Calculated properties

Hg2SiTe4 [I-42m] by GGA-PBEsol -> wavenumber of the lowest-lying optical phonon at the Brillouin zone centre (negative if imaginary) 35.55 cm⁻¹
ordered LiIn0.75Ga0.25 [P4/mmm] by GGA-PBEsol -> wavenumber of the lowest-lying optical phonon at the Brillouin zone centre (negative if imaginary) 50.53 cm⁻¹
AgAu [P-6m2] by PET-OMAD-S (machine-learned potential) -> wavenumber of the lowest-lying optical phonon at the Brillouin zone centre (negative if imaginary) 114.2 cm⁻¹
HgK2SSe3Si [Cm] by GGA-PBEsol -> wavenumber of the lowest-lying optical phonon at the Brillouin zone centre (negative if imaginary) 40.70 cm⁻¹
Mg6O7Zn [R-3m], at 8 GPa by GGA-PBEsol -> wavenumber of the lowest-lying optical phonon at the Brillouin zone centre (negative if imaginary) 96.52 cm⁻¹, direction-averaged lattice contribution to the thermal conductivity at 300 K 23.12 W/(m K), κ_ph(300 K) perpendicular to the c axis 27.82 W/(m K), lattice thermal conductivity κ_L along c at 300 K 13.71 W/(m K), average lattice thermal conductivity of the isotopically pure crystal at 300 K 25.09 W/(m K)
Ag2UO4 [I4/mmm] by HSE -> wavenumber of the lowest-lying optical phonon at the Brillouin zone centre (negative if imaginary) 41.62 cm⁻¹
Br5CaClRe [P1], with the lattice vectors of CaMnBr5Cl by r2SCAN+rVV10 -> wavenumber of the lowest-lying optical phonon at the Brillouin zone centre (negative if imaginary) 27.03 cm⁻¹
Heusler TiCo2Al [Fm-3m], +1% uniaxial strain along [110] by EAM (force field) -> wavenumber of the lowest-lying optical phonon at the Brillouin zone centre (negative if imaginary) 169.6 cm⁻¹
AlLu [Pm-3m], +1.6% axial strain along [001] at fixed cross-section by r²SCAN (remark: doubtful: the differences between the cells may be largely numerical noise or rounding) -> wavenumber of the lowest-lying optical phonon at the Brillouin zone centre (negative if imaginary) 224.3 cm⁻¹
ordered In0.25Al0.75As [P3m1] by r²SCAN -> wavenumber of the lowest-lying optical phonon at the Brillouin zone centre (negative if imaginary) 46.20 cm⁻¹
Hg2Mg2Se3Te [P-4m2], +1.6% biaxial strain in the (100) plane by r²SCAN -> wavenumber of the lowest-lying optical phonon at the Brillouin zone centre (negative if imaginary) 12.98 cm⁻¹
ordered Sc0.25Al0.5Ga0.25N [Pmm2] by PET-MAD-S 1.6 (machine-learned potential) -> wavenumber of the lowest-lying optical phonon at the Brillouin zone centre (negative if imaginary) 159.3 cm⁻¹
ordered Cs1.5Rb0.5Te [P-4m2], -1.5% equibiaxial strain in (001) by GGA-PBEsol -> wavenumber of the lowest-lying optical phonon at the Brillouin zone centre (negative if imaginary) 37.82 cm⁻¹, mean clamped-ion dielectric constant 3.650, directionally averaged long-wavelength refractive index 1.911, birefringence (n_e − n_o) 0.011
Pt2S2Se4Ti [P3m1], at 1 GPa by rVV10 -> wavenumber of the lowest-lying optical phonon at the Brillouin zone centre (negative if imaginary) 27.97 cm⁻¹
GeNaSb [P6_3mc] by GGA-PBEsol -> wavenumber of the lowest-lying optical phonon at the Brillouin zone centre (negative if imaginary) 33.10 cm⁻¹
ordered Cd0.5Hg0.5Se0.5Te0.5 [R3m], +3% equibiaxial strain in (0001) by DFT-LDA -> wavenumber of the lowest-lying optical phonon at the Brillouin zone centre (negative if imaginary) 20.91 cm⁻¹